## barium bismuth oxide [R-3]
DFT (r2SCAN) results
states at the Fermi level per eV per atom of its element (Ba 5d): 0.010
states at the Fermi level per eV per atom of its element (Bi 6s): 0.060
states at the Fermi level per eV per atom of its element (Bi 6p): 0.002
states at the Fermi level per eV per atom of its element (O 2p): 0.053

## AlRh2Ti6 [C2/m]
DFT (r2SCAN) results
states at the Fermi level per eV per atom of its element (Ti 3d): 1.06
states at the Fermi level per eV per atom of its element (Rh 4d): 0.40
states at the Fermi level per eV per atom of its element (Al 3p): 0.31

## Y6CN2 [C2/m]
r2SCAN+rVV10 results
states at the Fermi level per eV per atom of its element (Y 4d): 0.63
states at the Fermi level per eV per atom of its element (C 2p): 0.12
states at the Fermi level per eV per atom of its element (N 2p): 0.049

## MoNbS8Ta2 [Pmm2]
r2SCAN+rVV10 results
states at the Fermi level per eV per atom of its element (Ta 5d): 0.49
states at the Fermi level per eV per atom of its element (Nb 4d): 0.18
states at the Fermi level per eV per atom of its element (Mo 4d): 0.81
states at the Fermi level per eV per atom of its element (S 3p): 0.070